Calculated properties

tetragonal rutile SnO2, Ni_Sn defect, charge -2, spin 1, about D2h symmetry, nucleus: Ni with 6 O at 2.08 to 2.09 Å, part of the defect and with the most spin / PBEsol on HSE06 geometries (remark: transition-metal guests' couplings missed their lab check; not a gapped ground state in this method; the orbital term is left out, and may be large) / axial ⁶¹Ni hyperfine coupling b (A∥ = a + 2b) 2.76 MHz